1. BaSn0.25Ti0.75O3/K0.5Na0.5TaO3 on BaSn0.25Ti0.75O3(001): a dielectric-dependent hybrid + SOC hole barrier from the first layer into the second 0.00787 eV, calculated first layer's gap 3.47 eV, calculated second layer's gap 3.78 eV
2. monoclinic magnesium tungstate (110)/cubic carbon(110) interface: r2SCAN+rVV10 shortest distance across 1.48 Å
3. F-43m AlSb(110) on I41/amd Mg2NF(001): r2SCAN+rVV10 with HSE06 band edges valence offset (film less substrate) 1.72 eV, conduction offset (film less substrate) -0.401 eV
4. Cmcm ScGe(010) on P-3m1 CaO2H2(0001): r2SCAN+rVV10 with HSE06 band edges (remark: this method failed a lab check: a barrier's change between two metals on one substrate) electron barrier 0.549 eV, hole barrier 5.59 eV
5. film of cubic TmAu(110) on orthorhombic silicon disulfide (110), coincidence cell 2: r2SCAN+rVV10 with HSE06 band edges (remark: this method failed a lab check: a barrier's change between two metals on one substrate; 4f levels left out) electron barrier 0.488 eV, hole barrier 3.39 eV
6. film of cubic titanium nitride (100) on cubic potassium zinc fluoride (100): r2SCAN+rVV10 with HSE06 band edges (remark: this method failed a lab check: a barrier's change between two metals on one substrate) electron barrier 0.564 eV, hole barrier 5.81 eV
7. cubic platinum(111)/trigonal CaZn<sub>2</sub>P<sub>2</sub>(0001) interface, coincidence cell 2: r2SCAN+rVV10 (remark: this method failed a lab check: work of separation) work of separation 2.04 J/m²
8. R-3m RbLuSe2(0001) on P4/nmm LaOCl(001): r2SCAN+rVV10 work of separation 0.183 J/m², shortest distance across 3.47 Å, interface dipole -1.66 eV
9. molybdenum sulfide selenide/WSSe heterobilayer: r2SCAN+rVV10 with HSE06 band edges electron barrier from the lower sheet into the upper -1.00 eV
10. rhenium(0001) on a lithium niobate (11−20) substrate: r2SCAN+rVV10 spacing 1.29 Å
11. orthorhombic zinc silicon nitride (010)/orthorhombic Ca<sub>3</sub>Ti<sub>2</sub>O<sub>7</sub>(110) heterojunction: r2SCAN+rVV10 with HSE06 band edges valence offset (film less substrate) 1.20 eV, conduction offset (film less substrate) 2.05 eV
12. film of tetragonal Zr<sub>2</sub>Ni(110) on orthorhombic aluminum tetraoxycarbide (110): r2SCAN+rVV10 with HSE06 band edges (remark: this method failed a lab check: a barrier's change between two metals on one substrate) electron barrier 1.73 eV, hole barrier 3.48 eV